- Nb3Te2 (I4/mmm), (001) surface: r2SCAN meta-GGA surface energy γ 0.1 J m-2
- InZnAsSe (110) surface (Pmn2<sub>1</sub>): r2SCAN meta-GGA surface energy γ 0.5 J m-2
- AgZnGaTe3 (Cm), (51-2) surface: r2SCAN meta-GGA surface energy γ 0.3 J m-2
- GaSc<sub>3</sub>S (101) surface (Pnma): r2SCAN meta-GGA surface energy γ 1.1 J m-2
- GaPd<sub>3</sub>Sc<sub>2</sub> (10-12) surface (P-3m1): r2SCAN meta-GGA surface energy γ 1.2 J m-2
- Li2S2 (P42/mnm), (101) surface: r2SCAN meta-GGA surface energy γ 0.3 J m-2
- Mg4ZnTe5 (R3m), (11-23) surface: r²SCAN+rVV10 surface energy γ 0.5 J m-2
- Ag2BeSnS4 (I-42m), (102) surface: r²SCAN+rVV10 surface energy γ 0.6 J m-2
- MnAg<sub>2</sub>GeS<sub>4</sub> (110) surface (I-4): r2SCAN meta-GGA surface energy γ 0.6 J m-2
- CrBa<sub>3</sub>S<sub>5</sub> (11-22) surface (P6<sub>3</sub>/mcm): r2SCAN meta-GGA surface energy γ 0.5 J m-2
- InZr<sub>2</sub>Sc (001) surface (I4/mmm): r2SCAN meta-GGA surface energy γ 1.5 J m-2
- Ag<sub>17</sub>Cu<sub>23</sub> (001) surface (P1): r2SCAN meta-GGA surface energy γ 1.1 J m-2